Calculated properties

Ra2TeF2 in P4/mmm by r2SCANh -> magnetic moment 0.00 Bohr magnetons per atom
CrMn<sub>5</sub>AlGe in R3m by r²SCAN -> magnetic moment 0.93 Bohr magnetons per atom
Cs2CoO2 in C2/m by r2SCAN+rVV10 -> magnetic moment 0.00 Bohr magnetons per atom
CuCs₃OTe in P2₁/m, monoclinic by r²SCAN -> magnetic moment 0.00 Bohr magnetons per atom
Mg<sub>2</sub>ZnN<sub>2</sub> in Pnnm by HSE -> magnetic moment 0.00 Bohr magnetons per atom
Hf<sub>2</sub>ZrN<sub>4</sub> in R-3m by GGA-PBE -> magnetic moment 0.00 Bohr magnetons per atom
mercury(I) oxide (Hg<sub>2</sub>O) in Pccn by r2SCAN+rVV10 -> magnetic moment 0.00 Bohr magnetons per atom
UO<sub>2</sub>Cl in Cmcm by r2SCAN+rVV10 -> magnetic moment 0.00 Bohr magnetons per atom